r2SCAN run on zinc-blende GeSi, chemically ordered configuration finished: Si-Ge bond length (4 nearest Ge atoms) = 2.40 Å, radial force constant kr between Si and each of its 4 nearest Ge neighbours = 7.3 eV/Å²